{"compound": "amorphous-phase Hf2Si2O5N2", "system": "reaction Si-N + NH3 → Si-NH2 + H-N of one molecule with one Si-N bond, at one 1.78 Å bond picked for a low transition state, with the attacked Si bonded to 2 O and 2 N, and the leaving N to 1 Si and 3 Hf at angles of 98°, 112° and 136° to the bond, in the product", "method": "r²SCAN+rVV10", "remark": "a learned potential made the glass; other bonds change too", "atoms-in-molecules (AIM) charge on the Si undergoing attack [e]": 3.18, "partial charge (Bader) on the leaving N [e]": -1.68, "QTAIM charge of the molecule's N atom [e]": -1.67, "net atomic charge of the transferred H from Bader analysis [e]": 0.45}